First-principles data

CsGaSe2 (C2/c), In substituting for Ga, 1 in 8 by HSE06 hybrid DFT => substitutional energy 0.33 eV
BeO (P63/m, no. 176), neutral interstitial helium, 36-atom cell, Be-rich by PBEsol+D3(BJ) (remark: doubtful: it includes the strain energy of another functional's geometry) => defect formation energy 0.30 eV
Mg4IrCu(1 0 1) surface (P4/mmm, no. 123), 9.1 Å film by HSE03 => calculated energy band gap 0.00 eV
WIr5Al4 (P4/mmm, no. 123) by r2SCAN+D3(BJ)+SOC => density of states within about 0.2 eV of the Fermi energy 0.202 states/eV per atom
Ba2CuAgF12 (C2/m, no. 12) by SevenNet-l3i5 (machine-learned potential) (remark: doubtful) => E_f -2.17 eV atom⁻¹
SrAuIn (Pnma), (010) surface, 9.5 Å film by MGGAC => density of states within about 0.2 eV of the Fermi energy 0.456 states/eV per atom
Ag3Al(1 0 0) surface (C2/m, no. 12), 4.0 Å film by PET-OMAD-S (machine-learned potential) => surface energy γ 1.20 J m-2
TaAu, (101)-oriented film, about 8 Å thick ({221} on the underlying cubic axes) by WC => density of states within about 0.2 eV of the Fermi energy 0.641 states/eV per atom
Be2ZnSe3(0 1 0) surface (Cc, no. 9), 16.9 Å film by optB86b-vdW => calculated energy band gap 2.49 eV
Ti3Pt5Ag4 (Cm) by DFT-LDA (remark: doubtful: it includes the strain energy of another functional's geometry) => excess enthalpy over a mechanical mixture of Cmmm Pt2Ag and Cmmm Ti2Ag -415.0 meV atom⁻¹
ZnMoF6 (R-3, no. 148) by HSE12s => calculated energy band gap 2.85 eV
MgPtSn (P-62m, no. 189) by HSE06 hybrid DFT (remark: doubtful: it includes the strain energy of another functional's geometry) => E_f -0.72 eV atom⁻¹
Al2TeSe4(1 0 1) surface (I4/m, no. 87), 9.7 Å film by DFT (PBEsol) => surface energy γ 0.36 J m-2
Co2PdPtNi8 (C2/m, no. 12) by EAM (force field) => polycrystalline transverse sound velocity 2.554 km/s, θD^el 378.4 K
Nb3Fe7CoAl (P3m1), neutral Nb vacancy (next to 3 Al, 3 Co, 9 Fe and 1 Nb), 36-atom cell by DFT (PBEsol) (remark: not the ground state) => density of states within about 0.4 eV of the Fermi energy 1.199 states/eV per atom, spin polarization P close to the Fermi level -3.04 %, total spin moment per cell 19 μ_B, maximum spin magnetic moment on a single atom 1.295 μ_B
PtAgCu2 (R-3m, no. 166), cobalt at the platinum position, 25% Co by DFT (PBEsol) => density of states within about 0.4 eV of the Fermi energy 0.460 states/eV per atom, spin polarization P close to the Fermi level -23.77 %, total spin moment per cell 1.604 μ_B, maximum spin magnetic moment on a single atom 1.686 μ_B